Crystal	Case	Theory	Remark	Rising-edge energy at 0.25 Mb in the O K-edge absorption spectrum [eV]	Centre of gravity of the oxygen K-edge X-ray absorption spectrum over 528–548 eV [eV]	O K-edge NEXAFS peak position (1st of 3) [eV]	Photon energy of O K-edge absorption peak 2 of 3 [eV]	Position of the 3rd of 3 oxygen K-edge X-ray absorption peaks [eV]
amorphous InGaZnO4 cooled from the melt at 3 K/ps	O atom (neighbours Ga at 1.87 Å (which has 4 O), Ga at 1.91 Å (5 O), Zn at 2.15 Å (4 O), Zn at 2.24 Å (3 O); 3.17 Å from the defect) at an O vacancy (charge 0; the missing O was bonded to 1 Ga and 3 Zn; nearest metals Ga at 1.6 Å, Zn at 1.8 Å, Zn at 1.8 Å, Zn at 3.1 Å and Ga at 3.4 Å), 1 eV broadening, energy scale calibrated to ZnO's measured peak	r²SCAN with half a core hole	such values missed their lab check; a learned potential made the glass	532.88	538.71	535.6	537.5	543.6